First-principles data

With HSE06, we obtain for Sb on In's site in bixbyite In2O3 in Ia-3 (on the 8a site with 6 O neighbours at a mean 2.18 Å, with the pure elements as reservoirs) (remark: not checked against measurements) a formation energy with the Fermi level at midgap of -1.45 eV, a preferred defect charge q with the electron chemical potential at mid-gap of 2 e and a formation energy at the VBM for charge state +2 of -4.05 eV.
With rev-vdW-DF2 with HSE06 band edges, we obtain for interstitial titanium in α-alumina in R-3c (Δμi = 0 for all elements, relative to the elemental phases) (remark: a lower state may be missing; the guest may have taken a host atom's site; an unsure finite-size correction; not checked against measurements) a formation energy with the Fermi level at midgap of 4.62 eV and a preferred defect charge q with the electron chemical potential at mid-gap of 3 e.
With HSE06, we obtain for an indium substitutional on hafnium in ferroelectric orthorhombic hafnium oxide (Δμi = 0 for all elements, relative to the elemental phases) (remark: a hybrid suits this metal reservoir poorly; not checked against measurements) a formation energy with the Fermi level at midgap of 6.21 eV, a preferred defect charge q with the electron chemical potential at mid-gap of -1 e, a formation energy at the VBM for charge state +1 of 7.61 eV and a formation energy at the VBM for charge state -1 of 9.25 eV.
With rev-vdW-DF2 with HSE06 band edges, we obtain for interstitial nickel in hexagonal boron nitride (Δμi = 0 for all elements, relative to the elemental phases) (remark: a lower state may be missing; not checked against measurements) a formation energy with the Fermi level at midgap of 2.96 eV and a preferred defect charge q with the electron chemical potential at mid-gap of 0.00 e.